Computed values

r²SCAN+rVV10 gives SiO2(001) (P43212) covered by NbAs(001) (I41md) a shortest interfacial contact distance of 2.04 Å.

r²SCAN+rVV10 gives SiO2(10-10) (P3221) covered by BiTaO4(010) (Pnna) a shortest interfacial contact distance of 1.61 Å.

r²SCAN+rVV10 gives C(110) (Fd-3m) covered by ZrO2(111) (Fm-3m), lattice match 2 a shortest interfacial contact distance of 1.41 Å.

r²SCAN+rVV10 gives Im-3m Nb(100) on Pc Ag2ZnSiS4(010) a shortest interfacial contact distance of 2.39 Å and an interface dipole Δ of -0.954 eV.

r²SCAN+rVV10 gives P4/nmm ZrSiSe(001) on I-42d ZnSnAs2(100) a shortest interfacial contact distance of 2.46 Å and an interface dipole Δ of 0.540 eV.

r²SCAN+rVV10 gives Cmcm HfTe5(010) on Fd-3m Ge(111) a shortest interfacial contact distance of 2.55 Å and an interface dipole Δ of -0.344 eV.

r²SCAN+rVV10 gives CuCrO2(11-20) (R-3m) covered by NbP(101) (I41md) a shortest interfacial contact distance of 2.05 Å and an interface dipole Δ of 0.495 eV.

r²SCAN+rVV10 gives I4/mmm Ca4As2O(001) on P3221 SiO2(01-11) a shortest interfacial contact distance of 2.09 Å.

r²SCAN+rVV10 gives Sb2Te3(0001) (R-3m) covered by Ti5Al2C3(0001) (R-3m) a shortest interfacial contact distance of 2.63 Å and an interface dipole Δ of 0.459 eV.

r²SCAN+rVV10 gives As2Te3(100) (C2/m) covered by Ti5Al2C3(0001) (R-3m) a shortest interfacial contact distance of 2.56 Å and an interface dipole Δ of 0.0622 eV.

r²SCAN+rVV10 gives Zn2SnO4(001) (Imma) [spinel (100)] covered by LaZn(110) (Pm-3m) a shortest interfacial contact distance of 2.27 Å and an interface dipole Δ of -0.456 eV.

r²SCAN+rVV10 predicts that Fm-3m NiSi2(111) on P63/mmc WSe2(0001) has a shortest interfacial contact distance of 3.29 Å and an interface dipole Δ of 0.228 eV.